Calculated properties

a mean-field microkinetic model on RPBE//rev-vdW-DF2 (worse than guessing on published processes) run on thermal ALD of CoSi on Co/Si-terminated CoSi(100) from CoCp(CO)2, then SiHCl3, then H2, doses: 10 Pa for 2 s then 100 Pa for 10 s then 100 Pa for 10 s, with 5 s purges (remark: this model missed its lab check; growth from the precursor alone may be false; the model has no sink for the precursor's carbon, so any that stays limits growth; some by-products' volatility is assumed; no growth of CoSi, with solid C favoured; that may be false, as this functional puts deposition too far uphill; not yet steady) finished: net Co atom uptake per ALD cycle at 100 °C = 0.0093 atoms/nm², net Si atom uptake per ALD cycle at 100 °C = 0.0093 atoms/nm²
a mean-field microkinetic model on RPBE//rev-vdW-DF2 (worse than guessing on published processes) run on thermal ALD of CoSi2 on Si-terminated CoSi2(111) from Co(tmeda)Cl2, then SiH3N(CH3)2, doses: 10 Pa for 2 s then 100 Pa for 10 s, with 5 s purges, tmeda: tetramethylethylenediamine (remark: this model missed its lab check; growth from the precursor alone may be false; the precursor already loosens a ligand as it lands; the model has no sink for the precursor's carbon, so any that stays limits growth; some by-products' volatility is assumed; saturation is unsure, as dense layers rebuild the surface; no growth of CoSi2; that may be false, as this functional puts deposition too far uphill) finished: net Co atom uptake per ALD cycle at 100 °C = 0.00 atoms/nm², net Si atom uptake per ALD cycle at 100 °C = 0.00 atoms/nm², net Co atom uptake per ALD cycle at 200 °C = 0.00 atoms/nm², net Si atom uptake per ALD cycle at 200 °C = 0.00 atoms/nm², net Co atom uptake per ALD cycle at 300 °C = 0.00 atoms/nm², net Si atom uptake per ALD cycle at 300 °C = 0.00 atoms/nm²
a mean-field microkinetic model on r2SCAN+rVV10//rev-vdW-DF2 (worse than guessing on published processes) run on thermal ALD of Co on Co(0001) using Co(CO)3(NO) and H2O, doses: 10 Pa for 2 s then 100 Pa for 10 s, with 5 s purges (remark: this model missed its lab check; the model has no sink for the precursor's carbon, so any that stays limits growth; no growth of Co, with solid CoN (which is unstable to its elements at 300 °C, and so stands for an impure film) favoured; that may be false, as this functional puts deposition too far uphill; not yet steady) finished: net Co atom uptake per ALD cycle at 100 °C = 0.0055 atoms/nm²